{"compound": "BF2(ads) on Mo(110)", "method": "optB88-vdW//rev-vdW-DF2", "remark": "the same calculation in rev-vdW-DF2 missed its lab check", "energy of formation from HF(g), BH3(g) and H2(g) [eV]": -3.45}
{"compound": "AlH(acac) on Rh(111)", "system": "acac: acetylacetonate", "method": "r2SCAN+rVV10//rev-vdW-DF2", "remark": "the same calculation in rev-vdW-DF2 missed its lab check; the slab's lower magnetic state isn't used", "formation energy relative to Al(s), CH4(g), H2O(g) and H2(g) [eV]": 1.52}
{"compound": "interstitial N2 molecule in InGaZnO4 (amorphous, 3 K/ps cooling)", "system": "site-averaged next to voids, Fermi level at Ec, reference state: gaseous N2", "method": "DD-PBE0", "remark": "a learned potential made the glass; not checked against measurements; without dispersion", "formation energy in charge state 0 [eV]": 1.34}
{"compound": "CHC adsorbed on Cu(111)", "method": "optB88-vdW//rev-vdW-DF2", "remark": "the same calculation in rev-vdW-DF2 missed its lab check", "ΔE_form (ref. CH4(g) and H2(g)) [eV]": 3.90}
{"compound": "CH3C(C)OH(ads) on Ru(0001)", "method": "rev-vdW-DF2", "remark": "this method missed its lab check", "energy of formation from CH4(g), H2O(g) and H2(g) [eV]": 2.15}
{"compound": "Si on C's site near the interface of SiO2 on 4H-SiC(11-20)", "system": "0.3 Å into the 4H-SiC from interface 2, at a site bonded to 1 O + 3 Si, Fermi level at the VBM of 4H-SiC, against Si and graphite", "method": "HISS", "remark": "one site in one model; includes a wider rearrangement of the stack; not checked against measurements", "defect formation energy in charge state -2 [eV]": 8.80}
{"compound": "interstitial H near the interface of Si3N4 on the polar faces of Al0.25Ga0.75N", "system": "3.6 Å into the Al0.25Ga0.75N from interface 1, the metal face, (0001), of Al0.25Ga0.75N against Si3N4, bonded to 1 N at charge +1, bonded to 1 Al + 2 Ga at charge -1, Fermi level at the VBM of Al0.25Ga0.75N, against H2 molecules", "method": "r²SCAN", "remark": "one site in one model; its depth differs with its charge; not checked against measurements", "defect formation energy in charge state -1 [eV]": 4.34}
{"compound": "SiHCH3 adsorbed on C49 TiSi2(021) with Si termination (a < c < b setting)", "method": "RPBE//rev-vdW-DF2", "remark": "the same calculation in rev-vdW-DF2 missed its lab check", "energy of formation from CH4(g), SiH4(g) and H2(g) [eV]": 0.15}
{"compound": "near-interface Si vacancy in Si4O5N2/Si(001)", "system": "in Si, 3.3 Å from interface 2, site coordinated by 4 Si, EF at the Si VBM, chemical potential referenced to Si", "method": "HSE06", "remark": "one site in one model; includes a wider rearrangement of the stack; not checked against measurements", "defect formation energy in charge state -2 [eV]": 5.16}
{"compound": "CH2CC adsorbed on the Al/Ni-terminated NiAl(110) surface", "method": "RPBE//rev-vdW-DF2", "remark": "the same calculation in rev-vdW-DF2 missed its lab check", "ΔE_form (ref. CH4(g) and H2(g)) [eV]": 5.36}
{"compound": "SiF2N(CH3)2 on the Mo/Si-terminated (110) surface of tetragonal MoSi2", "method": "rev-vdW-DF2", "remark": "this method missed its lab check", "E_form relative to CH4, NH3, SiH4, HF and H2 gases [eV]": -2.78}
{"compound": "SiI2CH2CHCH2 on Ni-terminated delta-Ni2Si(100) (axes b < a < c)", "method": "rev-vdW-DF2", "remark": "this method missed its lab check", "formation energy with CH4(g), SiH4(g), HI(g) and H2(g) as reference species [eV]": -1.96}